First-principles data

In-doped monoclinic HfO2 (P21/c) with In on 18.8% of cation sites and charge-compensating vacancies on 4.69% of O sites, stress-free, one quasi-random Hf26In6O61 cell / HSE06 hybrid DFT (remark: not checked against measurements) / shortest pseudocubic lattice parameter 5.169 Å / b_pc (a_pc ≤ b_pc ≤ c_pc) 5.169 Å / long-axis lattice parameter of the pseudocubic cell 5.317 Å
In(OH)2(H2O)–PH2 molecule in water, before any attack on the bond shown by the dash / B3LYP-D4/C-PCM / indium–phosphorus separation along the bond to the leaving group 2.504 Å
MeSH adsorbed on bare cubic TaN(100), distorted, coverage 0.65 per nm², intact / RPBE (remark: the same calculation in r2SCAN+rVV10 missed its lab check; the thin slab distorts; the surface is metastable, as it has a lower form) / E_ad (negative values indicate attraction to the surface) -0.31 eV
gaseous tricarbonyl(nitrosyl)cobalt (Co(CO)3(NO)), O atom (bonded to C; one of 3 alike), isolated molecule / PBEsol ΔSCF on r²SCAN+rVV10 geometries / O 1s ionization potential (IP, relative to vacuum, aligned to one experimental line) 540.09 eV / O 1s chemical shift referenced to the oxygen atom bonded to 2 H in the free H2O molecule 0.18 eV
cyclo[CCCHCHCHCH](ads) on Ru(0001) / r²SCAN+rVV10//rev-vdW-DF2 (remark: the same calculation in rev-vdW-DF2 missed its lab check) / formation energy with CH4(g) and H2(g) as reference states 6.65 eV
bixbyite In2O3 (Ia-3), In vacancy (VIn), charge 0, spin 1/2, on the In site with 6 O at a mean 2.19 Å, about C2 symmetry, nucleus: In with 6 O at 2.07 to 2.28 Å, 4.43 Å from the atom with the most spin, mean of 2 alike / HSE06 hybrid DFT / NQCC of ¹¹⁵In 172 MHz / electric field gradient asymmetry parameter 0.69 / Voronoi spin population of the atom 0.000 electrons
MgCp2 adsorbed on bare amorphous InGaZnO4, coverage 0.86 per nm², intact / r²SCAN+rVV10 (remark: partly dissociated, with a bond stretched by over 18%; one small patch, and a learned potential made the glass; at best metastable, as a reacted form is lower in r2SCAN+rVV10) / adsorption-induced deformation energy of the surface 1.82 eV / E_def(adsorbate) 3.21 eV / ΔE_int of the deformed adsorbate and slab -7.75 eV / E_c^nl contribution to E_ads -0.73 eV
a-SiO2 with OH coverage of 4.1 nm⁻², C atom (in a molecule with no bond to the surface; bonded to 3 H and O) of intact adsorbed Hf(MeCp)2Me(OMe), coverage 0.69 per nm² / r²SCAN+rVV10 (remark: one small patch, and a learned potential made the glass; the surface is metastable, as it has a lower form) / d(C–H) 1.09 Å / d(C–O) 1.42 Å / height above the topmost non-hydrogen atom of the adsorbate-free surface 2.0 Å